Computed values

Task: estimate the LAK on r2SCAN geometries result for the P-4m2 phase of Si3Ge with nitrogen substituted for 0.694% of its silicon atoms (2.5×10²⁰ dopants per cm³) (ordered alloy, periodic array of neutral dopants, site beside 4 Si, at the undoped r2SCAN lattice, site symmetry m, no spin-orbit coupling) (remark: not checked against measurements; other states lie between the host-like edges).
Answer: calculated change in the band gap on doping (between the host-like band edges) 0.011 eV

Task: estimate the r2SCAN result for the P-4m2 phase of Si3Ge with antimony substituted for 0.521% of its silicon atoms (1.9×10²⁰ dopants per cm³) (ordered alloy, periodic array of neutral dopants, site beside 2 Si and 2 Ge, at the undoped r2SCAN lattice, site symmetry mm2, no spin-orbit coupling) (remark: the same calculation in HSE06 missed its lab check; another form is close in energy, and other methods may prefer it).
Answer: calculated change in the band gap on doping (between the host-like band edges) -0.012 eV